First-principles data

Calculations on interstitial C paired with interstitial H in ruthenium aluminide [Pm$\bar{3}$m, #221] (CsCl structure type, 108-site supercell model, r = 3.38 Å, 1 common host neighbor, C next to 2 Al and 4 Ru, H next to 2 Ru and 2 Al) with r²SCAN yield a change in the relaxation volume on pairing of 0.1 Å³, a largest displacement of a host atom of 0.44 Å, a Bader charge of C of -1.53 e, a shortest C-Al distance of 1.93 Å, a Bader charge of H of -0.52 e and a shortest H-Ru distance of 1.67 Å.
Calculations on the Ru-N pair (Ru on Mo's site and interstitial N) in Mo [Im-3m] (108-site supercell, 4.84 Å apart, sharing 1 host neighbour, N beside 6 Mo) with r²SCAN yield a change in the relaxation volume on pairing of -0.4 Å³, a largest displacement of a host atom of 0.41 Å, a Bader charge of Ru of -0.81 e, a shortest Ru-Mo distance of 2.68 Å, a displacement of Ru off the lattice site of 0.15 Å and a Bader charge of N of -1.51 e.
With r²SCAN, we obtain for the C-N pair (interstitial C and interstitial N) in Rh [Fm-3m] (108-site supercell, 2.88 Å apart, sharing 2 host neighbours, C beside 6 Rh, N beside 6 Rh) a change in the relaxation volume on pairing of -0.1 Å³, a largest displacement of a host atom of 0.13 Å, a Bader charge of C of -0.55 e, a shortest C-Rh distance of 1.97 Å, a Bader charge of N of -0.88 e and a shortest N-Rh distance of 1.96 Å.
With r²SCAN, we obtain for the Al-N pair (Al on Si's site and N off-centre on a vacant Ni site) in NiSi [Pnma] (MnP type structure, 96-site supercell, 1.90 Å apart, on lattice sites 2.26 Å apart, sharing 1 host neighbour, N beside 2 Si and 1 Ni) a change in the relaxation volume on pairing of -0.2 Å³, a largest displacement of a host atom of 0.27 Å, a Bader charge of Al of 1.98 e, a shortest Al-Ni distance of 2.39 Å, a displacement of Al off the lattice site of 0.39 Å and a Bader charge of N of -2.17 e.
With r²SCAN, we obtain for the Al-Co pair (Al on Cu's site and Co on Cu's site) in Cu [Fm-3m] (108-site supercell, 4.38 Å apart, on lattice sites 4.37 Å apart, sharing 2 host neighbours) a change in the relaxation volume on pairing of -0.1 Å³, a largest displacement of a host atom of 0.02 Å, a Bader charge of Al of 1.76 e, a shortest Al-Cu distance of 2.54 Å, a displacement of Al off the lattice site of 0.00 Å and a Bader charge of Co of 0.19 e.
Calculations on a pair of substitutional Al and P atoms on the Ru sublattice of ruthenium [P6$_{3}$/mmc, #194] (96-site supercell, pair separation 2.95 Å, lattice-site separation 2.71 Å, 3 common host neighbors) with r²SCAN yield a change in the relaxation volume on pairing of 0.4 Å³, a largest displacement of a host atom of 0.05 Å, a Bader charge of Al of 1.98 e, a shortest Al-Ru distance of 2.64 Å, a displacement of Al off the lattice site of 0.05 Å and a Bader charge of P of -0.39 e.
With r²SCAN, we obtain for the defect pair of copper and off-center oxygen, each replacing one nickel atom, in nickel monoaluminide [Pm$\bar{3}$m, #221] (CsCl-type structure, 108-site supercell, pair separation 5.71 Å, lattice-site separation 4.96 Å, no shared host neighbors, O coordinated by 4 Al and 1 Ni) a change in the relaxation volume on pairing of 0.1 Å³, a largest displacement of a host atom of 0.29 Å, a Bader charge of Cu of -1.44 e, a shortest Cu-Al distance of 2.50 Å, a displacement of Cu off the lattice site of 0.01 Å and a Bader charge of O of -1.71 e.
Calculations on the Cu-O pair (Cu on Co's site and interstitial O) in Co [Fm-3m] (108-site supercell, 2.00 Å apart, sharing 4 host neighbours, O beside 5 Co) with r²SCAN yield a change in the relaxation volume on pairing of 0.2 Å³, a largest displacement of a host atom of 0.20 Å, a Bader charge of Cu of 0.04 e, a shortest Cu-Co distance of 2.42 Å, a displacement of Cu off the lattice site of 0.17 Å and a Bader charge of O of -1.16 e.